First-principles data

According to SCAN, orthorhombic YNbV$_5$Sn$_6$ in Cmm2, No. 35 (remark: doubtful: it includes the strain energy of another functional's geometry) has a ΔE$_{mix}$ vs. P6/mmm YNb$_6$Sn$_6$ and P6/mmm YV$_6$Sn$_6$ of 9.048 meV atom⁻¹.